Within r2SCAN+rVV10, an unsupported (001) nanosheet comprising 8 cationic layers of orthorhombic Pca21-ZrO2 (polar axis along c, uptake of 2 H2O per face per 27 Å² cell, face polarity as cut) (remark: not checked against measurements; the film left that phase as it relaxed, and what it became depends on the search) is found to have an excess normal force per unit width per face along the 5.06 Å cell edge (positive in tension) of -7.55 N/m.